Simulation summary

1. CaCl₂, nanosheet: PBE+D3(BJ) cell parameter a 4.071 angstrom, mean distance to the closest neighbouring atom 2.745 angstrom, out-of-plane distance between the outermost atoms 2.838 angstrom
2. Pb in Fm-3m: DFT-PBEsol cell parameter a 4.943 angstrom, mass density 11.39 g/cm³, mean distance to the closest neighbouring atom 3.496 angstrom, avg. distance from Pb to its 12 NNs 3.496 angstrom [experiment: a = 4.95 Å (fcc (A1), 293 K, 99.99% purity, X-ray diffraction), density = 11.342 g/cm³ (near STP)]
3. Cd₂ZnHgSe₂Te₂ in Pm, (1,1) superlattice: DFT-PBE mass density 5.968 g/cm³, mean distance to the closest neighbouring atom 2.645 angstrom, cell parameter a 7.718 angstrom, b lattice parameter 4.463 angstrom, c lattice constant 7.751 angstrom, lattice parameter β (conventional cell) 109.6 degrees
4. GeSb₂S₄, nanosheet, two monolayers in the same orientation, sulfur above germanium: rev-vdW-DF2 calculated energy band gap 0.00 eV
5. ordered Al₀.₅Ga₀.₅N in P3m1, (1,1) superlattice: DFT-PBEsol mass density 4.731 g/cm³, mean distance to the closest neighbouring atom 1.910 angstrom, cell parameter a 3.148 angstrom, c lattice constant 5.100 angstrom, avg. distance from Ga to its 4 NNs 1.942 angstrom, avg. distance from Al to its 4 NNs 1.905 angstrom
6. WSSe, nanosheet: PET-OMat-S+D3(BJ) (machine-learned potential) enthalpy of formation -0.65 eV per atom
7. Pb₂HfZrO₆ in P4mm, (1,1) superlattice: DFT-PBEsol atomic volume 14.2 Å³ per atom
8. TiNbMo₂ in C2/m: MACE-MPA-0 (machine-learned potential) enthalpy of formation -0.08 eV per atom
9. ordered Mg₀.₅Cd₀.₅O in P4̄m2: DFT-PBEsol compression modulus 112 GPa
10. ordered Sr₀.₅Ca₀.₅ in Pmmn, (2,2) superlattice: DFT-PBEsol (remark: doubtful) intraband plasma frequency ω_p (isotropic average) 2.220 eV, (ρλ)_avg over directions 30.92 10⁻¹⁶ Ω m²
11. Ru₂IrCo in I4/mmm: DFT-PBE calculated energy band gap 0.00 eV
12. GaTe, sheet, two layers, parallel, Te over a hollow: HSEsol calculated energy band gap 1.42 eV
13. CoNiCu₂ in P3m1: PET-OMat-S (machine-learned potential) atomic volume 11.3 Å³ per atom
14. InGaAl₂P₄ in P4̄m2, (2,2) superlattice: DFT-PBE hole conductivity effective mass (directional harmonic mean) 0.277 m0
15. ordered NiSb₀.₅As₀.₅ in P6̄m2: DFT-PBE density of states N(E) averaged over approximately E_F ± 0.4 eV 0.535 states/eV per atom
16. Pb2GeSn in P-4m2: DFT (LDA) enthalpy of formation 0.18 eV per atom